DFT results

wurtzite magnesium telluride, (0001) biaxial strain, ε = -0.75% | WC | calculated smallest direct gap 2.409 eV; vs measured: unstrained MgTe (β, wurtzite, P63mc): band gap 3.49 eV (direct)